DFT results

crystal  space group  system  functional  remark  theoretical band-gap energy [eV]
monoclinic RbRuO₃  P2₁/c  cell parameters taken from KRuO₃  DFT-r2SCAN  doubtful  0.77
cubic pyrochlore Ca₂Ta₂O₇  -  uniaxial strain ε = -1% along [110]  MVS  -  3.01